Calculated properties

amorphous phase of GeO2, reaction Ge-O + H2O → Ge-OH + H-O of one molecule with one Ge-O bond, at one 1.75 Å bond picked for a low transition state, with the attacked Ge bonded to 4 O, and the leaving O to 2 Ge at an angle of 126° to the bond, with the molecule beside it, before it reacts / r²SCAN+rVV10 (remark: a learned potential made the glass) / distance from the attacked Ge to the leaving O 1.83 Å / distance from the attacked Ge to the molecule's O 1.99 Å / distance from the molecule's O to the transferred H 0.97 Å / distance from the leaving O to the transferred H 2.38 Å